{"compound": "RhPtSn2", "space_group": "Pmc21, no. 26", "method": "r2SCAN", "elastic shear modulus [GPa]": 46.8, "elastic modulus [GPa]": 124, "Poisson's ratio (μ)": 0.33, "theoretical density [g/cm3]": 11.6, "bulk modulus B [GPa]": 103, "universal anisotropic index": 2.4}